CdZn9 [P-6m2, no. 187] was studied in r²SCAN, where its net spin moment equals 0.0 μ_B/atom. Within r²SCAN, EuHg3 [P6_3/mmc, no. 194] is found to have a net spin moment of 0.0 μ_B/atom. Within HSEsol, RbTl4Br2Cl3 [Immm, no. 71] is found to have a net spin moment of 0.0 μ_B/atom. Mn2NiAl [P4/mmm, no. 123] was studied in PBE, where its net spin moment equals 0.0 μ_B/atom. Within r²SCAN+rVV10, Hf5VTe2 [I4/mcm, no. 140] is found to have a net spin moment of 0.0 μ_B/atom. Ho3Au5Sb4 [P-43m, no. 215] was studied in r²SCAN (remark: 4f moments left out), where its net spin moment equals 0.0 μ_B/atom. Within r²SCAN, post-perovskite magnesium metagermanate is found to have a net spin moment of 0.0 μ_B/atom. Within r²SCAN, K8GdBi [P4/nmm] is found to have a net spin moment of 0.8 μ_B/atom. Within r²SCAN, Ni2Al [P2/m, no. 10] is found to have a net spin moment of 0.0 μ_B/atom. KU2Se6 [Immm] was studied in r²SCAN (remark: the magnetic order is undecided), where its net spin moment equals 0.5 μ_B/atom. Within r²SCAN, Gd2Mg7Ru [P4/mmm] (remark: the magnetic order is undecided) is found to have a net spin moment of 1.4 μ_B/atom. Within r²SCAN, Rb2NiO3 [Cmcm] is found to have a net spin moment of 0.0 μ_B/atom. Within r²SCAN, CaCoNi3B [P6/mmm, no. 191] is found to have a net spin moment of 0.0 μ_B/atom. Within r²SCAN, double perovskite La2NiTiO6 is found to have a net spin moment of 0.0 μ_B/atom. Within r²SCAN+rVV10, K2AgAuBr6 [P2_1/c, no. 14] is found to have a net spin moment of 0.0 μ_B/atom. Lu2Rh14In3 [R-3m, no. 166] was studied in r²SCAN, where its net spin moment equals 0.3 μ_B/atom. Within r²SCAN, Mg6Ni2Sn [Immm, no. 71] is found to have a net spin moment of 0.0 μ_B/atom. LiMnTiO4 [Imma, no. 74] was studied in r²SCAN, where its net spin moment equals 0.0 μ_B/atom. Within r²SCAN+U+rVV10, Hg2MnI6 [P2/c, no. 13] is found to have a net spin moment of 0.0 μ_B/atom. NaFe2TiO6 [C2, no. 5] was studied in r²SCAN, where its net spin moment equals 0.9 μ_B/atom. Within PBEsol, NpCoGa5 [P4/mmm, no. 123] is found to have a net spin moment of 0.0 μ_B/atom. When Fe2O3 (γ, Fd-3m) is measured, the saturation moment per atom is 0.46 μB (extrapolated to 0 K). Within r²SCAN+U, ferric oxide [P4_2/m, no. 84] is found to have a net spin moment of 0.0 μ_B/atom. Experiment gives GdCo2B2 (I4/mmm) a saturation moment per atom of 1.4 μB (single crystal). Within r²SCAN, GdCo2B2 [I4/mmm, no. 139] is found to have a net spin moment of 1.4 μ_B/atom. Within r²SCAN, CsFeVO4 [I-4, no. 82] is found to have a net spin moment of 0.6 μ_B/atom.